Computed values

The reaction Si3H8(g) → Si3H7* + H* (dissociative adsorption) at neighbouring atoms of two dimers in one row (bare Si and bare Si) on clean Si(001)-(2×1) (2.36 nm² cell) was studied in r2SCAN+rVV10, where its transition-state interatomic distance of the Si–Si bond made in the reaction equals 2.89 Å, its R(H-Si) in the transition-state geometry, new bond equals 1.71 Å, its R(Si-H) in the transition-state geometry, bond broken equals 1.73 Å and its minimum possible magnitude of the imaginary frequency at the saddle point equals 130 cm⁻¹.